| Compound | System | Functional | Remark | Result |
|---|---|---|---|---|
| unsupported (001) nanosheet comprising 6 cationic layers of antipolar Pbca-Hf₀.₅Zr₀.₅O₂ | indexed on a 10.0 × 5.2 × 5.1 Å cell, Hf and Zr in alternate planes, bare, doped with 1 La for Hf and 1 interstitial H per 53 Å² cell, dopants in the second cation layer | LDA on r²SCAN+rVV10 geometries | not checked against measurements | solution energy relative to hexagonal La₂O₃, H₂O and monoclinic HfO₂ -0.774 eV per La; change in E_vac(dopant side) − E_vac(far side) due to doping -0.04 eV |
| free-standing (-111) slab of monoclinic (P21/c) ZrO₂ with 6 cation layers | with 2 H2O taken up on each face, doped with 1 La for Zr and 1 interstitial H per 44 Å² cell, dopants in the middle layers | PBEsol on r²SCAN+rVV10 geometries | not checked against measurements | solution energy relative to hexagonal La₂O₃, H₂O and monoclinic ZrO₂ 0.687 eV per La |